Computed values

r²SCAN+U gives PtMoO4 in P4/n, no. 85 an E_form of -1.4 eV atom⁻¹.

r²SCAN gives BaTe4 in P2_1/c, no. 14 an E_form of -0.8 eV atom⁻¹.

r²SCAN gives Co10Pt20BP4 in P4/m, no. 83 an E_form of -0.2 eV atom⁻¹.

HSE predicts that Be3Al4As4Te3 in P6_3, no. 173 has an E_form of -0.5 eV atom⁻¹.

r²SCAN predicts that ZrSnO3 in R-3, no. 148 has an E_form of -2.7 eV atom⁻¹.

r²SCAN predicts that ZrCu2P2 in I4/mmm, no. 139 has an E_form of -0.5 eV atom⁻¹.

GGA-PBEsol gives Li2Co2Ga3 in I4/mmm an E_form of -0.3 eV atom⁻¹.

r²SCAN gives MgMnGa2N4 in Pmn21 an E_form of -0.6 eV atom⁻¹.